DFT results

Crystal & System & Theory & Remark & Result \\
\hline
phosphorus-doped oxide (PSG) with 1 P per 8 Si (Si32P4O74 cell) & reaction P=O + HF → P(F)-OH of one molecule with one P=O bond, at an individual P=O group chosen for a low-lying transition state, bond distance 1.46 Å, target P bearing 4 O, the group's O linked to 1 P & transition-state theory on r²SCAN+rVV10 & not checked against measurements; the glass is a bond-switching model; other bonds change too; the highest of 2 saddles; rough, as the saddle's unstable mode wasn't resolved; no tunnelling or back reaction & log10 of the pre-exponential factor in s⁻¹ at 25 °C, including the zero-point contribution 11.9; log₁₀ k (k in s⁻¹, from the reactant complex, 400 °C) 7.2; log10(r/s⁻¹) for the per-bond rate r at 400 °C and an equilibrium gas pressure of 1 bar 4.3; log10 of the pre-exponential factor in s⁻¹ at 400 °C, including the zero-point contribution 12.1; log₁₀ k (k in s⁻¹, from the reactant complex, 900 °C) 9.4; log10(r/s⁻¹) for the per-bond rate r at 900 °C and an equilibrium gas pressure of 1 bar 4.6 \\
porous organosilicate glass (SiCOH) with two methyl groups to three Si (modelled as Si27C18O45H54) & reaction Si-O + NH3 → Si-NH2 + H-O of one molecule with one Si-O bond, at one 1.62 Å bond picked as typical, with the attacked Si bonded to 3 O and 1 C, and the leaving O to 2 Si at an angle of 152° to the bond & transition-state theory on r²SCAN+rVV10 & not checked against measurements; the glass is a bond-switching model; no tunnelling or back reaction & log10 of the pre-exponential factor in s⁻¹ at 900 °C, including the zero-point contribution 10.7 \\
Si22C22O33H66 supercell representing low-k OSG (SiCOH) with one terminal methyl per Si & reaction Si-CH3 + HCl → Si-Cl + CH4 of one molecule with one Si-CH3 bond, site selected as typical, Si–C distance 1.84 Å, first shell of 3 O and 1 C for the attacked Si, 3 H and 1 Si for the leaving C, Si–C–neighbor angles 110°, 111°, 112° & transition-state theory on r²SCAN+rVV10 & not checked against measurements; the glass is a bond-switching model; no tunnelling or back reaction & log10 of the pre-exponential factor in s⁻¹ at 25 °C, including the zero-point contribution 11.5; log₁₀ k (k in s⁻¹, from the reactant complex, 400 °C) -3.6; log10(r/s⁻¹) for the per-bond rate r at 400 °C and an equilibrium gas pressure of 1 bar -7.1; log10 of the pre-exponential factor in s⁻¹ at 400 °C, including the zero-point contribution 11.8; log₁₀ k (k in s⁻¹, from the reactant complex, 900 °C) 3.0; log10(r/s⁻¹) for the per-bond rate r at 900 °C and an equilibrium gas pressure of 1 bar -1.6 \\
hydrogenated amorphous silicon nitride (SiN:H) with 20% H (modelled as Si44N62H26) & reaction Si-H + HBr → Si-Br + H2 of one molecule with one Si-H bond, at one 1.47 Å bond picked as typical, with the attacked Si bonded to 1 H and 3 N, and the leaving H to 1 Si & transition-state theory on r²SCAN+rVV10 & not checked against measurements; the glass is a bond-switching model; the highest of 2 saddles; rough, as the saddle's unstable mode wasn't resolved; no tunnelling or back reaction & log10 of the pre-exponential factor in s⁻¹ at 900 °C, including the zero-point contribution 12.5 \\
hydrogenated amorphous silicon carbonitride (SiCN:H) with 39% H (modelled as Si36N22C28H54) & reaction Si-H + HCl → Si-Cl + H2 of one molecule with one Si-H bond, at one 1.49 Å bond picked as typical, with the attacked Si bonded to 1 H, 2 N and 1 C, and the leaving H to 1 Si & transition-state theory on r²SCAN+rVV10 & not checked against measurements; the glass is a bond-switching model; no tunnelling or back reaction & log10 of the pre-exponential factor in s⁻¹ at 900 °C, including the zero-point contribution 13.8 \\
amorphous SiO_x network with stoichiometry x = 1.75 (represented by Si40O70) & reaction Si-O + NH3 → Si-NH2 + H-O of one molecule with one Si-O bond, for cleavage of one 1.63 Å bond selected for a low transition-state energy, where the attacked Si has 4 O neighbors and the departing O has 2 Si neighbors, with an Si–O–Si angle of 140° & transition-state theory on r²SCAN+rVV10 & not checked against measurements; the glass is a bond-switching model; no tunnelling or back reaction & log10 of the pre-exponential factor in s⁻¹ at 900 °C, including the zero-point contribution 13.3 \\
borophosphosilicate glass with three B and two P to 14 Si (modelled as Si28B6P4O75) & reaction P-O + H2O → P-OH + H-O of one molecule with one P-O bond, at one 1.57 Å bond picked for a low transition state, with the attacked P bonded to 4 O, and the leaving O to 1 P and 1 Si at an angle of 128° to the bond & transition-state theory on r²SCAN+rVV10 & not checked against measurements; the glass is a bond-switching model; the highest of 2 saddles; the H passes by way of another atom; a higher saddle may lie on the way; no tunnelling or back reaction & log10 of the pre-exponential factor in s⁻¹ at 900 °C, including the zero-point contribution 12.0 \\
amorphous SiO2 & reaction Si-O + HF → Si-F + H-O of one molecule with one Si-O bond, at one 1.65 Å bond picked for a low product, with the attacked Si bonded to 4 O, and the leaving O to 2 Si at an angle of 157° to the bond & transition-state theory on r²SCAN+rVV10 & not checked against measurements; a learned potential made the glass; no tunnelling or back reaction & log10 of the pre-exponential factor in s⁻¹ at 25 °C, including the zero-point contribution 13.4; log₁₀ k (k in s⁻¹, from the reactant complex, 400 °C) 6.1; log10(r/s⁻¹) for the per-bond rate r at 400 °C and an equilibrium gas pressure of 1 bar 1.1; log10 of the pre-exponential factor in s⁻¹ at 400 °C, including the zero-point contribution 12.6; log₁₀ k (k in s⁻¹, from the reactant complex, 900 °C) 8.6; log10(r/s⁻¹) for the per-bond rate r at 900 °C and an equilibrium gas pressure of 1 bar 3.0 \\